hydroxylated α-cristobalite SiO2(101) (single silanols, 4.9 OH/nm²), band of the O-H stretch of OH bonded to Hf and Si (one mode per cell) at the reacting site after the step Hf-O-H* + SiCl4 → Hf-O-SiCl3* + HCl (earlier: HfCl4 binds at O-H and loses Cl as HCl, then H2O replaces the grafted group's Cl with OH, releasing HCl (three times)), 1.6 nm² per periodic cell; rev-vdW-DF2 (remark: the product may have lower forms); ⟨d⟩ of the stretching bonds 0.979 Å